First-principles data

triclinic H2KO4P (P-1) | r2SCAN | electron mass (at 7° from [01−1]) 0.51 m_e | electron mass (at 8° from [011]) 0.53 m_e | electron mass (at 3° from a) 0.54 m_e
orthorhombic MnO4SiZn (Cmcm) | r2SCAN+U | electron mass (along c) 0.32 m_e | electron mass (along b) 0.40 m_e | electron mass (along a) 0.43 m_e